First-principles data

compound; symmetry; theory; magnetic moment per atom [μB/atom]
monoclinic Fe1 Hf2 Si2; C2/m; r²SCAN; 0.00
Sc6CuSn2; P-62m; r²SCAN; 0.49
rhombohedral Mn5 Si2 V1; R-3m; r²SCAN; 0.00
tetragonal Mn5 Ti4 W1; P4/mmm; r²SCAN; 0.00
Tl3CrSb3S8; R-3m; r2SCAN+rVV10; 0.13
tetragonal Co1 Rh3 Sc4; P4/mmm; r²SCAN; 0.05
Y13Sc3; Amm2; r²SCAN; 0.68
orthorhombic B6 Cr2 La1; Immm; r²SCAN; 0.00
FeCo3; I4/mmm; r²SCAN; 2.04
cubic Ir1 Ni3; Pm-3m; r²SCAN; 0.83
tetragonal Nb5 Ti2; I4/mmm; r²SCAN; 0.00
trigonal Br6 Ce1 K1 Pb1; P-31c; r2SCAN+U; 0.11
orthorhombic Al1 Ga2 Mn3; Cmmm; r²SCAN; 0.00
triclinic C11H13Br2N3Ni; P-1; r2SCAN+rVV10; 0.00
triclinic Cu1 O6 Ta2; P-1; r²SCAN; 0.00
La2CoTiO6; P21/c; r2SCAN+U; 0.00
K4NpO5; P-1; r2SCAN+U; 0.00
monoclinic Fe2 Ga5 Ti4; P2/m; r²SCAN; 0.10
monoclinic F8 Ni2 Yb1; C2; r2SCAN+U; 0.00
cubic La2 O7 Pu2; Fd-3m; r²SCAN; 0.73
tetragonal As4 Co1 La2 Rh3; P-4m2; r²SCAN; 0.00
orthorhombic Fe1 O4 Ta1; Cmm2; r2SCAN+U; 0.28
rhombohedral Ce3 Cs4 La1 S8; R-3m; r2SCAN+rVV10; 0.19
orthorhombic Ce1 Fr1 Te3 Zn1; Cmcm; r2SCAN+rVV10; 0.00
monoclinic O4 Pu1 Rb4; C2/m; r2SCAN+rVV10; 0.00
tetragonal Ag1 Cu2 Pd9; P4/mmm; r²SCAN; 0.06
tetragonal In1 N1 Ti1 Zr2; P4/mmm; r²SCAN; 0.00
tetragonal Ge2 Ni9 Sn1; P4/mmm; r²SCAN; 0.04
orthorhombic Ni6 Pt5 Rh1; Immm; r²SCAN; 0.68
hexagonal Co6 Mn1 P4; P-6m2; r²SCAN; 0.00
rhombohedral Fe1 Ir2 Pd1; R3m; r²SCAN; 0.00
orthorhombic Cu1 Mn2 Pt3; Pmmm; r²SCAN; 0.00